We ran SCAN+rVV10 on magnesium titanate (MgTiO₃) (R32) (R32 order with 12% unlike pairs) and found that its mean electron mass is 3.49 m_e.
When Li2 Mg1 Sn1 Te4 (I-4) is calculated with BEEF-vdW (remark: doubtful), the mean electron mass is 0.46 m_e.
We ran DFT-HSE06 on Be1 Mg4 Se5 (I-4) and found that its mean electron mass is 0.20 m_e.
When kesterite CZTS (at 4 GPa) is calculated with DFT-HSE06, the mean electron mass is 0.19 m_e.
We ran rVV10 on C₈H₆Se₂ (P2₁/c) (at 2 GPa) (remark: doubtful: two programs disagree under rVV10) and found that its mean electron mass is 1.70 m_e.
We ran HSE06+D3 on B1 F15 O3 Te3 (P6₃/m) (+1.5% biaxial strain in the (0001) plane) and found that its mean electron mass is 1.14 m_e.
We ran GLLB-SC on monoclinic Y2O3 (C2/m) (at 5 GPa) and found that its mean electron mass is 1.16 m_e.
We ran r2SCAN+D3(BJ)-ATM on C₂H₆IP (Pbca) and found that its mean electron mass is 1.75 m_e.
We ran TASK on 2H-gallium arsenide (+3% biaxial strain in the (11-20) plane) and found that its mean electron mass is 0.06 m_e. Experiment gives unstrained GaAs (F-43m) an electron mass of 0.067 m_e (bulk).
When GaAlAs2 (Cm) is calculated with DFT-r2SCAN, the mean electron mass is 0.14 m_e.
When tetragonal SnTiO3 (P4mm) is calculated with DFT-r2SCAN (remark: doubtful), the mean electron mass is 1.08 m_e.
We ran rev-vdW-DF2 on Pt1 S6 Zr2 (P-3m1) and found that its mean electron mass is 0.57 m_e.
When C₁₂H₁₂Se₄ (C2/m) (at 4.5 GPa) is calculated with r2SCAN+D3(BJ), the mean electron mass is 0.80 m_e.
When C2 Cu1 Na1 (P4/mmm) is calculated with r2SCAN+D3(BJ), the mean electron mass is 0.33 m_e.
We ran DFT-PBEsol on In1 O4 Sc1 Zn1 (R3m) (-1% biaxial strain in the (0001) plane) and found that its mean electron mass is 0.27 m_e.
When F1 Hf1 N1 (R-3m) is calculated with DFT-r2SCAN (remark: doubtful: two programs disagree under PBEsol), the mean electron mass is 0.95 m_e.
We ran DFT-PBEsol on Ge6 O8 Si1 (F-43m) and found that its mean electron mass is 0.56 m_e.
When C18H10Cl2O2S2 (P-1) (-3.6% uniaxial strain along [100]) is calculated with HISS (remark: doubtful), the mean electron mass is 6.37 m_e.
We ran DFT (LDA) on Cd2 Hg1 Te4 Zn1 (Pm) and found that its mean electron mass is 0.04 m_e.
We ran DFT-r2SCAN on Hf1 K2 Li2 Se4 (C2/m) (remark: doubtful) and found that its mean electron mass is 0.48 m_e.
When Ba2 O6 Pb1 Zr1 (P4/mmm) is calculated with DFT (LDA), the mean electron mass is 0.21 m_e.
When CH₃GeNO (Pnma) (at 2 GPa) is calculated with TASK, the mean electron mass is 1.61 m_e.
When C₂H₂Cl₄ (P2₁/c) is calculated with r2SCAN+D3(BJ) (remark: doubtful), the mean electron mass is 6.57 m_e.
When Ge1 O6 Ta1 Y1 (P312) (-3% biaxial strain in the (0001) plane, other dimensions held) is calculated with DFT-HSE06 (remark: doubtful), the mean electron mass is 0.75 m_e.
We ran r2SCAN+D3(BJ) on xenon (Xe) (Fm-3m) and found that its mean electron mass is 0.40 m_e.
When pyrochlore bismuth stannate (Fd-3m) (-2% biaxial strain in the (110) plane) is calculated with DFT-PBEsol, the mean electron mass is 0.38 m_e.
We ran DFT-r2SCAN on K1 Rh1 Se2 (R-3m) and found that its mean electron mass is 0.34 m_e.
When C6H6N2O2Te (P-1) (at 1.5 GPa) is calculated with HSE06+D3(BJ), the mean electron mass is 2.30 m_e.
When Cl4 In1 Na2 Tl1 (Imma) (on the lattice of Na2TlInBr4) is calculated with DFT-HSE06, the mean electron mass is 0.63 m_e.
We ran DFT-HSE06 on As1 Au1 O6 Sr2 (C2/m) and found that its mean electron mass is 2.60 m_e.
When Al2 Ga1 N3 (Imm2) is calculated with MS2 (remark: doubtful), the mean electron mass is 0.26 m_e.
We ran DFT-PBEsol on Au1 I5 Na4 (R-3m) (remark: doubtful) and found that its mean electron mass is 0.30 m_e.